r2SCAN run on PdGa [P2_13], (110) facet, Ga-terminated, with PdGa beneath finished: electron work function = 4.71 eV
r2SCAN run on Hf4TiC5 [I4/m], (110) surface, ending in HfC over HfC finished: electron work function = 3.78 eV
r2SCAN run on Sc6CoSb2 [P-62m], (0001) facet, Sc3Sb2-terminated, with Sc3Co beneath finished: electron work function = 3.73 eV
r2SCAN run on L10 CuAu [P4/mmm], (101) facet, CuAu-terminated, with CuAu beneath finished: electron work function = 4.97 eV
r2SCAN run on Tb3Co11B4 [P6/mmm], (0001) facet, TbCo2-terminated, with 3 Co beneath finished: electron work function = 3.87 eV
r²SCAN+rVV10 run on Y8Si3AsTe4 [R-3m], (10-11) surface, ending in 2 Y over SiAsTe2 finished: electron work function = 2.06 eV
r2SCAN run on L21 MgNi2Sb, (111) facet, Ni-terminated, with Sb beneath finished: electron work function = 4.26 eV
r2SCAN run on LaRuBN [P4/nmm], (100) facet, LaRuBN-terminated, with LaRuBN beneath finished: electron work function = 3.13 eV
r2SCAN run on V5Si3 [P6_3/mcm], (0001) facet, V3Si3-terminated, with 2 V beneath finished: electron work function = 4.66 eV
r²SCAN+rVV10 run on Sr2Sb [I4/mmm], (101) facet, terminated by half a plane of Sr, with Sr and Sb beneath finished: electron work function = 2.41 eV
r2SCAN run on ScMnRh2 [P4/mmm], (001) facet, terminated by half a plane of Rh, with ScMn beneath finished: electron work function = 3.83 eV
r2SCAN run on LaRhIn [P-62m], (11-21) surface, ending in RhIn over La finished: electron work function = 3.75 eV
r2SCAN run on Th3P4-type Nd3S4, (100) facet, terminated by 2 S, with 2 Nd beneath finished: electron work function = 3.01 eV
r2SCAN run on Sc4AgGaAl2 [R-3m], (10-11) facet, terminated by half a plane of Ag, with Sc beneath finished: electron work function = 3.56 eV
r2SCAN run on ScTi2 [Cmcm], (100) facet, Ti-terminated, with Ti beneath finished: electron work function = 3.37 eV
r2SCAN run on Mg17GaAl11 [Cm], (11-1) facet, terminated by half a plane of Mg, with 2 Al, Mg, 2 Mg, Mg and GaAl2 beneath finished: electron work function = 3.80 eV
r2SCAN run on V6SiSb [Pm-3], (111) facet, Si-terminated, with 3 V beneath finished: electron work function = 4.16 eV
r2SCAN run on SnIrS [P2_1/c], (001) facet, S-terminated, with Sn beneath finished: electron work function = 4.72 eV
r2SCAN run on AgCu3V4O12 [Im-3], (100) surface, ending in AgCu3O4 over 4 O finished: electron work function = 4.41 eV
r2SCAN run on Ru2TiSi [Fm-3m], (110) surface, ending in Ru2TiSi over Ru2TiSi finished: electron work function = 4.36 eV
r2SCAN run on Fe5Ni3 [Cmmm], (221) facet, FeNi-terminated, with Fe3Ni beneath finished: electron work function = 4.79 eV
r2SCAN run on NiIrO4 [Cmmm], (110) facet, O-terminated, with O and Ir beneath finished: electron work function = 7.45 eV
r2SCAN run on Nd2Ni2In [P4/mbm], (110) facet, Ni-terminated, with Nd2Ni2 beneath finished: electron work function = 3.81 eV
r2SCAN run on Mg2Ir5AlB2 [P4/mbm], (210) facet, Mg-terminated, with Mg and Ir3Al beneath finished: electron work function = 4.27 eV
r2SCAN run on Y3Ag2Au [P4/mmm], (100) surface, ending in half a plane of Y over Ag2Au finished: electron work function = 3.16 eV
r2SCAN run on Mg2InN [P63/mmc], (0001) surface, ending in In over Mg finished: electron work function = 4.26 eV
r2SCAN run on Y4Ge3 [I-43d], (110) surface, ending in half a plane of Ge over YGe finished: electron work function = 3.73 eV
r2SCAN run on CuPdOSe [P4/nmm], (100) facet, CuPdOSe-terminated, with CuPdOSe beneath finished: electron work function = 5.17 eV
r2SCAN run on NbW4Mo3 [Pmmm], (011) facet, WMo-terminated, with WMo and WMo beneath finished: electron work function = 3.91 eV
r2SCAN run on Co3Si [P6_3/mmc], (10-11) facet, terminated by 2 Co, with CoSi beneath finished: electron work function = 4.35 eV
r²SCAN+rVV10 run on 1T-SiTe2 [P-3m1], (10-11) surface, ending in Te over Si finished: electron work function = 5.30 eV
r2SCAN run on HfFeP [Pnma], (100) facet, Fe-terminated, with P beneath finished: electron work function = 4.09 eV